Simulation summary

[DFT (PBEsol)] Mg3Mn (space group No. 221): lowest optical phonon at the zone centre (negative if imaginary) = 168.5 cm⁻¹
[PBE+D3(BJ)] W4Se7Te (space group P3m1), -3% biaxial strain in the (0001) plane: lattice constant a = 3.208 Å, lattice constant c = 26.14 Å, density = 10.09 g/cm³, mean distance to the nearest neighbour = 2.537 Å, shortest distance from Se to its first shell of neighbours = 2.516 Å, longest distance from Se to its first shell of neighbours = 2.524 Å
[DFT (PBE)] NbZr2N3 (space group No. 164): energy of formation = -1.51 eV/atom
[PBE+U] EuHfS3 (space group No. 62): net moment = 1.40 μB/atom
[PET-OMAD-S (machine-learned potential)] ordered W0.5Mo0.5O3 (space group No. 63), ordered, space group Cmcm, 100% unlike pairs: highest zone-centre vibration of the computed cell = 1026 cm⁻¹, energy relative to the Pmm2 order = 2.062 meV/atom
[DFT (r2SCAN)] strontium aluminum tantalate (space group No. 123), under an applied pressure of 4 GPa: calculated smallest direct gap = 2.011 eV
[DFT-LDA] IrPtSi2 (space group Pmc21), on the lattice of IrNiSi2: density of states within about 0.2 eV of the Fermi level = 0.198 states/eV per atom
[PET-OMAD-S (machine-learned potential)] GeSc2Se2Te2 (space group No. 119), +1.5% strain applied along the [100] axis: energy relative to the unstrained cell = 2.300 meV/atom, uniaxial stress, positive in tension = 1.872 GPa
[PET-OMat-S (machine-learned potential)] Na2Mg2CTe (space group Pmm2): energy of formation = 0.05 eV/atom
[DFT (r2SCAN)] C3Si5 (space group No. 160): calculated band gap = 0.00 eV
[DFT (PBE)] CrV2C2 (space group No. 127): energy of formation = -0.26 eV/atom
[DFT (r2SCAN)] Te2MoO9 (space group No. 123): density of states within about 0.4 eV of the Fermi level = 0.137 states/eV per atom
[PBE+D3(BJ)] ScB7N8 (space group No. 38): volume = 9.6 Å³/atom
[optB88-vdW] B2 TiPd (space group No. 221): density of states within about 0.2 eV of the Fermi level = 1.576 states/eV per atom, mean Fermi velocity = 3.490 10⁵ m/s
[PBE+U] Eu3La4Pd3 (space group No. 186): net moment = 2.33 μB/atom
[DFT (PBEsol)] V3Mn3Ga2N2 (space group No. 115), biaxial ε∥ = -1.5%, (110) plane: net moment = 0.38 μB/atom
[DFT (r2SCAN)] TiRh (space group No. 221), lattice fixed to that of FeRh: density of states within about 0.2 eV of the Fermi level = 1.243 states/eV per atom, mean Fermi velocity = 3.871 10⁵ m/s
[DFT (PBE)] ordered Ge0.5Si0.5O2 (space group No. 65), -0.8% strain applied along the [100] axis: mean electron mass = 0.34 m_e
[DFT (PBE)] tetragonal BaTiO3 (space group P4mm) (remark: doubtful): lowest optical phonon at the zone centre (negative if imaginary) = -131.9 cm⁻¹
[DFT (PBE)] W2MoO9 (space group Cmmm), -1.6% uniaxial strain along [001]: energy relative to the unstrained cell = 7.177 meV/atom, uniaxial stress, positive in tension = -9.243 GPa
[MACE-MPA-0 (machine-learned potential)] hexagonal nickel(II) telluride, +1% (0001) biaxial strain, out-of-plane dimension fixed: lowest optical phonon at the zone centre (negative if imaginary) = 77.92 cm⁻¹
[DFT-LDA] BeGeP2 (space group No. 160), lattice fixed to that of BeGeAs2: density of states within about 0.2 eV of the Fermi level = 0.040 states/eV per atom
[PET-OMat-S (machine-learned potential)] HfTi2N3 (space group No. 15): energy of formation = -1.78 eV/atom
[PET-OMat-S (machine-learned potential)] HfZrAu2Al2 (space group P-62m): volume = 18.6 Å³/atom